DFT results

1. monoclinic AuSbSe (space group C2/m, #12), at 4 GPa: HSE calculated energy gap 0.00 eV
2. MoTi2SnS8 (space group P3m1): r2SCAN-L calculated energy gap 0.00 eV
3. rhombohedral CoFe$_3$Ir$_4$Sr$_8$ (space group R3m, #160): r²SCAN net magnetic moment μ 0.69 Bohr magnetons per atom
4. NaHSe (space group Ama2): rev-vdW-DF2 atomic volume 22.6 Å3/atom
5. dimorphite (As4S3) (space group Pnma), +1% biaxial strain in the (001) plane: rev-vdW-DF2 hole effective mass m$_h$* harmonically averaged over directions 1.178 m_e, strain energy E$_s$ 0.204 meV atom⁻¹, mean in-plane stress (negative in compression) 0.153 GPa
6. rhombohedral Ga$_4$CdSb$_4$S (space group R3m, #160), under uniaxial strain of +0.8% in the [11$\bar{2}$0] direction: vdW-DF2 strain energy E$_s$ 0.212 meV atom⁻¹, axial stress under uniaxial loading (tensile positive) 0.362 GPa
7. tetragonal Ru$_4$PtPd$_4$Co$_4$ (space group I4/m, #87): BEEF-vdW (remark: doubtful: it includes the strain energy of another functional's geometry) ΔH$_f$ 0.19 eV atom⁻¹
8. ScAlTe3 (space group Cmc21): HSE06+D3(BJ) calculated lowest direct bandgap 1.383 eV